DFT-r2SCAN predicts that Rh_Mg (q = 0) in MgRh₂Si in P4/mmm, no. 123 (32-atom supercell) has a DOS within ~0.4 eV of E_F of 0.362 states/eV per atom.
optB88-vdW predicts that ordered Hf₀.₈Zr₀.₂S₁.₈Te₀.₂ in P3m1, no. 156 has a DOS within ~0.4 eV of E_F of 0.206 states/eV per atom.